Crystal, Symmetry, Method, Remark, Result, expt.
orthorhombic NiMgSiO4, Imma, r²SCAN+U, -, volume 9.3 Å³/atom, -
monoclinic VScAg2S4, C2/m, r2SCAN meta-GGA, -, largest atomic moment 1.72 μB; magnetisation 0.00 T; lead of parallel spins over the best other order -6 meV per magnetic atom, -
monoclinic WCsCl6, C2/c, r²SCAN+U+rVV10, -, density 3.95 g/cm³; energy above competing phases -8 meV/atom, density 3.82 g/cm³ (single crystal)
hexagonal BeLiBO3, P63/m, r2SCAN meta-GGA, -, net magnetic moment 0.00 μB/atom, -
CeU2O7, Imm2, r²SCAN+U, -, density 9.63 g/cm³; energy above competing phases 162 meV/atom, -
hexagonal PtMgPr, P-62m, r2SCAN meta-GGA, -, density 8.69 g/cm³; energy above competing phases -46 meV/atom; states at Fermi level 0.78 per eV per atom, -
triclinic Cu2AgK3O6, P-1, r²SCAN+rVV10, -, bulk modulus 64 GPa, -
monoclinic CoCs2O3, C2/m, r²SCAN+U, -, largest atomic moment 2.84 μB; magnetisation 0.00 T, -
monoclinic PtZnLa2O6, P21/c, DFT (PBE), -, formation energy -2.19 eV/atom, -
NbFe4As2, P42/mnm, r2SCAN meta-GGA, -, net magnetic moment 1.39 μB/atom, -
hexagonal BePtZr, P-62m, r2SCAN meta-GGA, -, density 10.96 g/cm³; energy above competing phases -10 meV/atom; cohesive energy 5.96 eV/atom; states at Fermi level 0.36 per eV per atom, -
Mn3Ir3Ge2B, P-62m, r2SCAN meta-GGA, -, volume 13.4 Å³/atom, -
cubic Ni2Mn, Fd-3m, DFT (PBE), -, largest atomic moment 3.69 μB; magnetisation 0.00 T; size of the spin polarisation at Fermi level 0.0 %; lead of parallel spins over the best other order -97 meV per magnetic atom, -
Co5Pt11Sn2, Cmmm, DFT (PBE), -, volume 15.0 Å³/atom, -
LuAgSe2, P212121, r²SCAN+D4, -, volume 23.6 Å³/atom, -
orthorhombic VZrB4, Cmmm, r2SCAN meta-GGA, -, formation energy -0.83 eV/atom, -
tetragonal In8PtSc2, P4/mmm, r2SCAN meta-GGA, -, formation energy -0.44 eV/atom, -
tetragonal MoTlO4, I41/a, HSEsol, -, calculated band gap 0.00 eV, -
trigonal U9C3P2S4, P-3m1, r2SCAN meta-GGA, the magnetic order is undecided, net magnetic moment 0.71 μB/atom, -
cubic BeRh6HfSc, F-43m, r2SCAN meta-GGA, -, volume 14.3 Å³/atom, -
cubic PtCoFe2, Fm-3m, r²SCAN+rVV10, -, density 11.83 g/cm³; energy above competing phases 115 meV/atom; cohesive energy 5.40 eV/atom; states at Fermi level 1.01 per eV per atom, -
Nowotny–Juza MgLiAs, -, HSEsol, -, formation energy -0.86 eV/atom, -
monoclinic OsK2Cs2O4, C2/m, r2SCAN meta-GGA, -, largest atomic moment 0.81 μB; magnetisation 0.00 T; lead of parallel spins over the best other order -2 meV per magnetic atom, -
NaYF4, P4/mmm, r2SCAN meta-GGA, -, volume 13.1 Å³/atom, -